DFT results

MoO2 (R3m) | r²SCAN | bandgap (r2SCAN, SOC not included): 0.66 eV
AuO8RbSe2 (P-1) | r²SCAN | bandgap (r2SCAN, SOC not included): 2.34 eV
SrAu2SiS4 (I222) | r²SCAN | bandgap (r2SCAN, SOC not included): 1.12 eV
RbNaTa2O6 (P4/mmm) | r²SCAN | bandgap (r2SCAN, SOC not included): 2.65 eV